DFT results

DFT-LDA gives a neutral interstitial F atom in spinel ZnAl2S4 (28-atom cell, chemical potentials of the pure elements) (remark: doubtful: it includes the strain energy of another functional's geometry) a defect formation energy of -0.92 eV.
MACE-MPA-0+D3(BJ) (machine-learned potential) predicts that a neutral Ag interstitial in AgSbBr4 in P2/m (24-atom cell, chemical potentials of the pure elements) has a defect formation energy of 0.68 eV.
LAK predicts that neutral Si on the Pb site in PbSiO3 in Pm-3m (40-atom cell, chemical potentials of the pure elements) (remark: doubtful: it includes the strain energy of another functional's geometry) has a defect formation energy of 2.83 eV.
PBE+D3(BJ) predicts that a neutral missing In atom in ordered In0.5Ga0.5Se in P-6m2 (32-atom cell, chemical potentials of the pure elements) has a defect formation energy of 2.58 eV.
DFT (PBE) gives a neutral Au vacancy in RbAu3O2 in P-3m1 (36-atom cell, from the pure elements) a defect formation energy of 0.28 eV.
DFT (PBEsol) predicts that a neutral missing Si atom (site 3 of 4) in Si4CGe3 in R3m (32-atom cell, chemical potentials of the pure elements) has a defect formation energy of 1.36 eV.
DFT-LDA predicts that a neutral missing O atom (next to 2 Cd, 1 Sn and 1 Zn) in CdZnSnO4 in Imma (28-atom cell, chemical potentials of the pure elements) (remark: doubtful: it includes the strain energy of another functional's geometry) has a defect formation energy of 3.43 eV.
DFT (PBEsol) predicts that a neutral missing Nb atom in A15 Nb3Ge in Pm-3n (Ge-rich limit, 32-atom supercell) has a defect formation energy of 1.54 eV.
DFT (PBE) predicts that neutral In on the Ga site in ordered In0.5Ga0.5P0.5As0.5 in C222 ((110) biaxial strain ε = -2.4% (indexed on the ordered crystal's axes), 32 atoms per cell, elemental reference states) has a defect formation energy of 0.39 eV.
DFT (PBEsol) gives a neutral missing K atom in antifluorite K2O in Fm-3m (K-rich limit, 48-atom supercell) a defect formation energy of 1.65 eV.
PBE+D3(BJ) predicts that a neutral missing N atom (next to 1 Ge and 3 Si) in ordered Ge0.5Si2.5N4 in R-3m (28-atom cell, chemical potentials of the pure elements) (remark: doubtful: it includes the strain energy of another functional's geometry) has a defect formation energy of 4.60 eV.
rVV10 gives a neutral missing W atom (site 1 of 4) in ordered WSe0.25Te1.75 in Pm (24-atom cell, chemical potentials of the pure elements) a defect formation energy of 2.11 eV.
WC predicts that neutral Ga on the Al site (site 1 of 2) in InGa4Al2Sb7 in Cm (42-atom cell, chemical potentials of the pure elements) (remark: doubtful: it includes the strain energy of another functional's geometry) has a defect formation energy of 0.07 eV.
PET-OMat-S (machine-learned potential) predicts that a neutral interstitial C atom in CsCl-type IrGa (Ir-rich limit, 32-atom supercell) (remark: doubtful) has a defect formation energy of 4.34 eV.
optB88-vdW gives a neutral missing Ge atom (site 4 of 4) in ordered Sn0.75Si1.25GeC in P3m1 (48-atom cell, chemical potentials of the pure elements) (remark: doubtful: it includes the strain energy of another functional's geometry) a defect formation energy of -2.30 eV.
DFT (PBEsol) predicts that neutral Sn on the Si site (site 1 of 6) in SnSi11 in P-4m2 (Sn-rich limit, 24-atom supercell) has a defect formation energy of 0.55 eV.
PET-MAD-S 1.6 (machine-learned potential) predicts that a neutral S vacancy in Rb2Li2SeS in P21/m (24-atom cell, from the pure elements) has a defect formation energy of 5.52 eV.
r2SCAN meta-GGA gives a neutral missing Ir atom in IrCu in R-3m (Cu-rich limit, 32-atom supercell) a defect formation energy of 1.81 eV.
AM05 predicts that a neutral missing In atom (next to 4 P) in In6P4SbAs in C222 (24-atom cell, chemical potentials of the pure elements) (remark: doubtful: it includes the strain energy of another functional's geometry) has a defect formation energy of 3.90 eV.
DFT (PBE) gives a neutral missing Si atom (site 1 of 2) in Ge2Si in P3m1 (Ge-rich limit, 24-atom supercell) a defect formation energy of 2.23 eV.
r2SCAN meta-GGA gives neutral Ga on the Al site in Ga2AlSb3 in Cm (30-atom cell, chemical potentials of the pure elements) a defect formation energy of 0.04 eV.
DFT-LDA predicts that a neutral missing O atom (site 1 of 2) in ordered Ga1.5Al0.5O3 in R3 (40-atom cell, chemical potentials of the pure elements) (remark: doubtful: it includes the strain energy of another functional's geometry) has a defect formation energy of 5.38 eV.
r2SCAN+D3(BJ)-ATM gives a neutral missing Cu atom in delafossite CuGaO2 (28-atom cell, chemical potentials of the pure elements) a defect formation energy of 1.25 eV.
MACE-MPA-0 (machine-learned potential) gives a neutral missing Y atom in AlB2-type YB2 (Y-rich limit, 24-atom supercell) a defect formation energy of 3.71 eV.
DFT (PBE) predicts that a neutral missing C atom (3-fold site) in TaSiC2 in P63mc (32-atom cell, chemical potentials of the pure elements) (remark: doubtful: it includes the strain energy of another functional's geometry) has a defect formation energy of 1.54 eV.
DFT-LDA gives a neutral O interstitial in ZnO (O-rich limit, 36-atom supercell) (remark: doubtful: it includes the strain energy of another functional's geometry) a defect formation energy of 0.84 eV.
r2SCAN meta-GGA gives a neutral Al interstitial in BaFe2Al9 in P6/mmm (24-atom cell, chemical potentials of the pure elements) a defect formation energy of 1.40 eV.
PET-OMAD-S (machine-learned potential) predicts that a neutral Si vacancy (site 2 of 2) in Pd6Si2Ge in P3 (27-atom cell, from the pure elements) has a defect formation energy of 2.57 eV.
PW91 gives neutral Te on the Ni site in 1T-NiTe2 (Ni-rich limit, 27-atom supercell) (remark: doubtful: it includes the strain energy of another functional's geometry) a defect formation energy of 2.01 eV.
SevenNet-0 (machine-learned potential) predicts that neutral Co on the Al site in B2 CoAl in Pm-3m (Co-rich limit, 32-atom supercell) has a defect formation energy of 0.39 eV.
PET-OMat-S (machine-learned potential) predicts that a neutral missing Sr atom in tausonite (SrTiO3) (40-atom cell, chemical potentials of the pure elements) has a defect formation energy of 8.01 eV.
vdW-DF-cx gives a neutral interstitial H atom in ordered W0.5Mo0.5Se2 in P-6m2 (24-atom cell, chemical potentials of the pure elements) (remark: doubtful: it includes the strain energy of another functional's geometry) a defect formation energy of 0.91 eV.